First-principles data

Q: What does HSE06 give for delafossite CuRhO2 in R-3m (temperature: 300)?
A: The κL,c (300 K, BTE, HSE06) is 101.16 W/(m K).

Task: estimate the r²SCAN result for Fe7Ru2Si9 in P-3m1, No. 164.
Answer: volume per atom 10.7 Å³/atom